Crystal, Space group, Case, Functional, Remark, Mean change in bond length on relaxing from the ideal cut [%], Largest distance between nuclei across the wire [Å]
ScAl, Pm-3m, "free-standing 0.76 nm diameter [100] nanowire, 8 atoms per repeat, as Al4Sc4", DFT (r2SCAN), "magnetic here, unlike the bulk, perhaps spuriously", -0.7, 6.0
HfN, Fm-3m, "free-standing 1.28 nm diameter [110] nanowire, 36 atoms per repeat, as Hf18N18", DFT (r2SCAN), "magnetic here, unlike the bulk, perhaps spuriously", -1.3, 11.7
TiAl, P4/mmm, "freestanding NW (wire axis ∥ [100], D = 1.01 nm), indices of the four-atom cell, 20 atoms per repeat, as Al10Ti10", DFT (r2SCAN), "magnetic here, unlike the bulk, perhaps spuriously", -1.6, 8.7
PtAl2, Fm-3m, "free-standing 0.58 nm diameter [100] nanowire, 9 atoms per repeat, as Al6Pt3", DFT (r2SCAN), -, -2.3, 4.2